Simulation summary

* Ba<sub>3</sub>NbO<sub>5</sub> in Immm: MACE-MPA-0 (machine-learned potential) frequency of the lowest Γ-point optical mode (negative values denote imaginary frequencies) -44.51 cm-1
* MgCu2SiSe4 in I-42m: GGA-PBEsol frequency of the lowest Γ-point optical mode (negative values denote imaginary frequencies) 52.90 cm-1
* CoNi<sub>3</sub>Fe<sub>4</sub> in R3m: EAM (force field) frequency of the lowest Γ-point optical mode (negative values denote imaginary frequencies) 42.48 cm-1
* Pu<sub>2</sub>O<sub>2</sub>S in P-3m1, +2.4% uniaxial strain along [0001]: r²SCAN frequency of the lowest Γ-point optical mode (negative values denote imaginary frequencies) 80.24 cm-1
* Ti<sub>2</sub>CuAl<sub>2</sub> in R3m: SevenNet-0 (machine-learned potential) frequency of the lowest Γ-point optical mode (negative values denote imaginary frequencies) 52.57 cm-1
* Co2TiCu2 in R-3m: EAM (force field) frequency of the lowest Γ-point optical mode (negative values denote imaginary frequencies) 60.62 cm-1
* ZrSn<sub>2</sub>S<sub>4</sub>Se<sub>2</sub> in C2/m: PET-MAD-S 1.6+D3(BJ) (machine-learned potential) frequency of the lowest Γ-point optical mode (negative values denote imaginary frequencies) 40.53 cm-1
* Cu<sub>3</sub>ClI<sub>2</sub> in Imm2: PET-MAD-S 1.6 (machine-learned potential) frequency of the lowest Γ-point optical mode (negative values denote imaginary frequencies) 42.00 cm-1